TiN (titanium(III) nitride), (0 0 1) surface plane, 10.5 Å film; GGA-PBEsol; mean distance to the nearest neighbour: 2.059 Å; distance between the film's outermost nuclei: 8.537 Å; shortest distance between two atoms: 1.992 Å
NiAs-type SnCu(10-10), 3.5 Å film; LDA; mean distance to the nearest neighbour: 2.507 Å; distance between the film's outermost nuclei: 1.800 Å; shortest distance between two atoms: 2.468 Å
Hf3Zr2S10 [C2/m], sheet, 1 layer; r2SCAN+D3(BJ); mean distance to the nearest neighbour: 2.543 Å; height between the outermost atoms: 2.900 Å; lattice constant a: 3.649 Å; lattice constant b: 31.57 Å
Mn3Ir [P63/mmc], (0001) surface, 8.0 Å film; GGA-PBEsol (remark: doubtful); mean distance to the nearest neighbour: 2.362 Å; distance between the film's outermost nuclei: 5.998 Å; shortest distance between two atoms: 2.321 Å
CoNiAl2, (110) film, about 10 Å thick, with Mn for the outermost Al; GGA-PBE; mean distance to the nearest neighbour: 2.446 Å; height between the outermost atoms: 8.260 Å; distance from a replaced site to the nearest atom of the rest of the film: 2.477 Å
ScVAl2(1 1 0) [Pmmm], 4.6 Å film; GGA-PBEsol; mean distance to the nearest neighbour: 2.566 Å; distance between the film's outermost nuclei: 2.774 Å; shortest distance between two atoms: 2.090 Å
ordered Ta0.5Nb0.5W(0 0 1) [C2/c], 9.2 Å film; GGA-PBE; mean distance to the nearest neighbour: 2.712 Å; distance between the film's outermost nuclei: 6.918 Å; shortest distance between two atoms: 2.672 Å
InBAlAs3 [Imm2], (100) surface, 5.7 Å film; GGA-PBEsol; mean distance to the nearest neighbour: 2.311 Å; distance between the film's outermost nuclei: 4.745 Å; shortest distance between two atoms: 2.036 Å
TiTaC2(10-10) [R-3m], 4.5 Å film; GGA-PBEsol; mean distance to the nearest neighbour: 2.030 Å; distance between the film's outermost nuclei: 3.402 Å; shortest distance between two atoms: 2.000 Å
ordered WS0.5Se1.5 [C2/m], sheet, 1 layer; r2SCAN+D3(BJ); mean distance to the nearest neighbour: 2.468 Å; height between the outermost atoms: 3.384 Å; lattice constant a: 3.269 Å; lattice constant b: 5.658 Å
AuCuSn2(11-20) [P-3m1], 4.2 Å film; GGA-PBEsol; mean distance to the nearest neighbour: 2.607 Å; distance between the film's outermost nuclei: 2.339 Å; shortest distance between two atoms: 2.600 Å
ε-elemental iron(10-10), 8.5 Å film; GGA-PBE (remark: doubtful); mean distance to the nearest neighbour: 2.370 Å; distance between the film's outermost nuclei: 6.870 Å; shortest distance between two atoms: 2.354 Å
Cu (copper), (1 1 1) surface plane, 12.3 Å film; GGA-PBEsol; mean distance to the nearest neighbour: 2.513 Å; distance between the film's outermost nuclei: 10.27 Å; shortest distance between two atoms: 2.512 Å
KBiO3 (potassium bismuthate) [R-3c], (11-20) surface plane, 9.1 Å film; GGA-PBE; mean distance to the nearest neighbour: 2.202 Å; distance between the film's outermost nuclei: 8.646 Å; shortest distance between two atoms: 1.992 Å
Li3InGa, (11-20) film, about 9 Å thick, with Cd for the outermost In; GGA-PBE; mean distance to the nearest neighbour: 2.729 Å; height between the outermost atoms: 7.338 Å; distance from a replaced site to the nearest atom of the rest of the film: 2.706 Å
D022 titanium trialuminide(1 0 0), 9.6 Å film; GGA-PBE; mean distance to the nearest neighbour: 2.722 Å; distance between the film's outermost nuclei: 7.798 Å; shortest distance between two atoms: 2.703 Å
ordered In0.8Al0.2P0.4As0.6(1 0 0) [I-4m2], 8.4 Å film; GGA-PBEsol; mean distance to the nearest neighbour: 2.515 Å; distance between the film's outermost nuclei: 6.913 Å; shortest distance between two atoms: 2.433 Å
MoRu3(0001) [P63/mmc], 10.7 Å film; LDA; mean distance to the nearest neighbour: 2.568 Å; distance between the film's outermost nuclei: 8.416 Å; shortest distance between two atoms: 2.519 Å
In2AsBi [P4mm], sheet, 3 layers; r2SCAN+D3(BJ); mean distance to the nearest neighbour: 2.858 Å; height between the outermost atoms: 13.97 Å; mean spacing of the layers: 5.214 Å
Ca2N, (11-20) film, about 9 Å thick, with Sr for the outermost Ca; GGA-PBEsol; mean distance to the nearest neighbour: 2.306 Å; height between the outermost atoms: 7.410 Å; distance from a replaced site to the nearest atom of the rest of the film: 2.305 Å
ScYN2(1 1 0) [P4/mmm], 9.5 Å film; GGA-PBE; mean distance to the nearest neighbour: 2.251 Å; distance between the film's outermost nuclei: 7.198 Å; shortest distance between two atoms: 2.134 Å
ZrP2 (zirconium diphosphide) [Pnma], (0 1 0) surface plane, 5.2 Å film; GGA-PBEsol; mean distance to the nearest neighbour: 2.338 Å; distance between the film's outermost nuclei: 3.874 Å; shortest distance between two atoms: 2.192 Å
ordered HfSe1.5S0.5 [Cm], sheet, 1 layer; PBE+D3(BJ); mean distance to the nearest neighbour: 2.608 Å; height between the outermost atoms: 3.215 Å; lattice constant a: 3.704 Å; lattice constant b: 6.401 Å
α′-Ag3In(1 1 1), 7.3 Å film; GGA-PBE; mean distance to the nearest neighbour: 2.975 Å; distance between the film's outermost nuclei: 5.254 Å; shortest distance between two atoms: 2.963 Å